{"formula": "ZrSi2", "sg": "Cmcm", "xc": "r2SCAN", "mean Bader charge of Zr [e]": 1.44, "mean Bader charge of Si [e]": -0.72}